Calculated properties

RhNb3 [Pm-3n, #223]; vdW-DF3-opt1; heat of formation -0.3 eV atom⁻¹
CdCu2SiS2Te2 [C2, #5]; HSE06; heat of formation -0.5 eV atom⁻¹
Ga2ZnAgSr [I-4m2, #119]; r²SCAN; heat of formation -0.4 eV atom⁻¹
ZnK2Se2 [Ibam, #72]; r²SCAN; heat of formation -1.2 eV atom⁻¹
Ba2N2F [C2/c, #15]; LDA (remark: doubtful: it includes the strain energy of another functional's geometry); heat of formation -1.9 eV atom⁻¹
AuNiTa2 [P4mm, #99]; HSE06 (remark: doubtful: it includes the strain energy of another functional's geometry); heat of formation -0.2 eV atom⁻¹
VMo [Pm-3m], 1 + 1 superlattice; r²SCAN; heat of formation -0.1 eV atom⁻¹
GaIn2N3 [I-4m2, #119]; PBEsol; heat of formation -0.1 eV atom⁻¹
Ba4PoTe3 [Pm-3m, #221]; r2SCAN+D3(BJ); heat of formation -2.1 eV atom⁻¹
AlCu2Zr [P6_3/mmc, #194]; HSE06 (remark: doubtful: it includes the strain energy of another functional's geometry); heat of formation -0.4 eV atom⁻¹
Zn2Rh2CaB [P4/mmm, #123]; HSE06; heat of formation -0.6 eV atom⁻¹
Zn3BeSeTe3 [Cm, #8]; r2SCAN+SOC; heat of formation -0.6 eV atom⁻¹
Sn3Se4Te2 [P-3m1, #164]; PBEsol (remark: doubtful: it includes the strain energy of another functional's geometry); heat of formation -0.2 eV atom⁻¹
ZrV3P2 [I4mm]; LDA (remark: doubtful: it includes the strain energy of another functional's geometry); heat of formation -0.9 eV atom⁻¹
IrNbTi2 [P4_2/mmc, #131]; r²SCAN; heat of formation -0.6 eV atom⁻¹
CaAl3Au4 [P4/mmm]; r2SCAN+D3(BJ)+SOC (remark: doubtful: it includes the strain energy of another functional's geometry); heat of formation -0.4 eV atom⁻¹
PdPt3Si2 [C222, #21]; PBEsol; heat of formation -0.7 eV atom⁻¹
ZnAuMg2Ba [I4mm, #107]; HSE06 (remark: doubtful: it includes the strain energy of another functional's geometry); heat of formation -0.4 eV atom⁻¹
Ga2In2AsSb3 [Pmm2, #25]; r²SCAN; heat of formation -0.2 eV atom⁻¹
Bi3Al3Cd2ZnTe3 [Cm, #8]; LDA (remark: doubtful: it includes the strain energy of another functional's geometry); heat of formation -0.1 eV atom⁻¹
CrSc2CuO6 [C2/m, #12]; HSE06; heat of formation -2.5 eV atom⁻¹
ZrSc2Se4 [Cmmm, #65]; PBEsol; heat of formation -1.6 eV atom⁻¹
Al2In2AsSb3 [R3m, #160]; HSE06; heat of formation -0.3 eV atom⁻¹
ScYS3 [C2/m, #12]; r2SCAN+rVV10; heat of formation -2.3 eV atom⁻¹